Simulation summary

crystal	symmetry	functional	magnetic moment per atom [μB per atom]
trigonal Fe₂In₃	P-3m1	DFT (LDA)	0.81